Calculated properties

RPBE predicts that an ordered substitutional alloy with Al occupying 1/8 of the In sites in indium phosphide InP (F-43m) (neutral In7AlP8 supercell, space group F-43m, uniaxial tension along [111], all other stress components relaxed) (remark: not checked against measurements; earlier instabilities weren't tested) has an ideal strength in tension (first peak of the true stress vs. strain curve) of 9.78 GPa, an engineering tensile strain at peak stress of 15 % and an ideal tensile strength change (σ_alloy − σ_host)/σ_host of 5.2 %. DFT-PBEsol gives an ordered substitutional alloy with Zn occupying 1/16 of the W sites in W (Im-3m) (W15Zn cell in Pm-3m, no net charge, uniaxial-stress tension in [100], other stress components zero) (remark: not checked against measurements; earlier instabilities weren't tested) an ideal strength in tension (first peak of the true stress vs. strain curve) of 23.8 GPa, an engineering tensile strain at peak stress of 12.5 % and an ideal tensile strength change (σ_alloy − σ_host)/σ_host of -20.1 %. rev-vdW-DF2 predicts that P (Cmce) (A17 structure with a shortest and b longest, pulled along [100], remaining stresses zero) (remark: the same calculation in r2SCAN+rVV10 missed its lab check; in r2SCAN+rVV10 an instability sets in before the peak) has an ideal strength in tension (first peak of the true stress vs. strain curve) of 17.5 GPa. DFT-PBEsol predicts that perfect-lattice fcc Ir (T = 0 K, uniaxial strain along the (112) normal, lateral lattice fixed and shear held at zero, smallest cell, slip excluded) (remark: not checked against measurements) has a theoretical tensile strength (peak normal stress) of 52.9 GPa.